Calculated properties

When Hf diffusion along the Σ7 (21-30)[0001] symmetric tilt grain boundary in hcp Ru is calculated with DFT-PBEsol (remark: the same calculation in r2SCAN missed its lab check; may depend on the cell's width), the migration barrier of the pair of substitutional Hf and a vacancy on Ru sites (along [0001]) is 2.81 eV and the migration barrier of the Hf interstitial or interstitialcy (along [0001]) is 3.40 eV.